{"formula": "Ca/O co-substituted zinc-blende AlN with cation-site Ca and anion-site O fractions of 8.33% and 8.33% respectively", "case": "zero external stress, random alloy modelled by one Al44Ca4N44O4 SQS", "xc": "DFT (PBEsol)", "remark": "not checked against measurements", "lattice constant a [Å]": 4.434}
{"formula": "non-crystalline InGaZnO4", "case": "In atom (bonded to 5 O; to 4 O without the defect; 2.91 Å from the defect) at an O vacancy holding two H (charge 0; as two H on metals; the missing O was bonded to 2 In and 1 Ga; nearest metals In at 2.0 Å, Ga at 2.0 Å, In at 2.9 Å, Ga at 3.6 Å and Ga at 3.9 Å)", "xc": "LAK on r2SCAN geometries", "remark": "such values missed their lab check, which had only other elements; a learned potential made the glass; includes a lasting rearrangement of the glass", "quadrupole coupling C_Q of ¹¹⁵In [MHz]": 267}
{"formula": "TaN (tantalum mononitride)", "sg": "No. 187", "case": "B at a vacancy trap on the N sublattice, B adjacent to 6 Ta", "xc": "r2SCAN+rVV10 on rescaled r2SCAN geometries", "remark": "not checked against measurements", "binding energy of interstitial B to the vacancy (positive if they attract, without zero-point energy) [eV]": 7.76, "binding energy of interstitial B to the vacancy (positive if they attract, with zero-point energy from r2SCAN) [eV]": 7.75}
{"formula": "the gas-phase ligand exchange Ru(C2H5)Cp(CO)2 + SiH2Cl2 → RuHCp(CO)2 + SiHCl2CH2CH3", "xc": "ωB97X-D3(BJ)", "activation entropy at 298 K and 1 bar (from separated reactants, singlet path) [J/(mol K)]": -192.1, "zero-point contribution to the activation enthalpy (from separated reactants, singlet path) [kJ/mol]": 1.6}
{"formula": "the gas-phase dissociative ionization e⁻ + SnH(NH2)2 → SnH(NH2) + NH2⁺ + 2 e⁻", "xc": "B2GP-PLYP-D3(BJ)//ωB97X-D3(BJ)", "remark": "not checked against measurements", "thermochemical threshold energy at 0 K [eV]": 12.59}
{"formula": "amorphous Al2O3 with a surface fluorine density of 7.2 nm⁻²", "case": "surface O atom (bonded to 2 Al; 4.2 Å below the adsorbate-free surface's top heavy atom) beside intact adsorbed ZrCl4, surface concentration Γ = 0.90 nm⁻²", "xc": "HSE06 ΔSCF on r2SCAN+rVV10 geometries", "remark": "its lab check passed, but had no case like this; one small patch, and a learned potential made the glass; the surface is metastable, as it has a lower form; a bond of the surface opens", "core-level O 1s binding energy (from the vacuum level of the adsorbate-free surface, calibrated to one measured line) [eV]": 537.24, "core-level O 1s binding-energy shift (relative to the substrate's own line) [eV]": -0.48}
{"formula": "amorphous InGaZnO_x (In/Ga/Zn molar ratio 5/1/6)", "case": "O atom (bonded to 1 In, 1 Ga and 1 Zn at 1.91 to 2.08 Å), quenched, defect-free, sample ID 2", "xc": "r2SCAN meta-GGA", "remark": "such values missed their lab check; a learned potential made the glass", "quadrupole coupling C_Q of ¹⁷O [MHz]": -3.39, "field-gradient asymmetry η": 0.54}
{"formula": "diamond-cubic Ge", "sg": "Fd-3m", "case": "P on Ge's site next to interstitial F, at the measured lattice, charge 0, atom: Ge with 1 F at 2.06 Å, 3 Ge at 2.46 Å and 1 P at 2.62 Å, 2.1 Å from the defect", "xc": "PBEsol ΔSCF on r2SCAN geometries", "remark": "such values missed their lab check; one k-point can split like atoms by about 0.3 eV", "core-level Ge 2p binding-energy shift (relative to the perfect crystal) [eV]": 0.22}